Calculations on S diffusion along the coincidence interface of Ir(111) with O-terminated α-quartz SiO2(0001) (13:4 lattice match, 13.9° rotation, strains of -0.4% and -0.4% in SiO2) with r²SCAN (remark: this method missed its lab check; an idealized interface) yield a migration energy of the S–vacancy pair on Ir sites along [-101] of 2.61 eV, a migration energy of the S–vacancy pair on Ir sites along [1-21] of 2.61 eV, an E_m of the S interstitial/interstitialcy along [-101] of 1.60 eV and an E_m of the S interstitial/interstitialcy along [1-21] of 1.60 eV.